Crystal  Space group  System  Functional  ρ(300 K) for 8 nm × 8 nm wire (r2SCAN, SOC-corrected where applicable) [uOhm cm]
Zr₂B₂C  R3̄m  spin-orbit: if heavy  r2SCAN meta-GGA  34.2
Mg₄RhCu  I422  spin-orbit: if heavy  r2SCAN meta-GGA  43.3
Zr₂ZnSi₂As₂  P4̄m2  spin-orbit: if heavy  r2SCAN meta-GGA  48.9
MgZr₃N₄  Pm3̄m  spin-orbit: if heavy  r2SCAN meta-GGA  25.7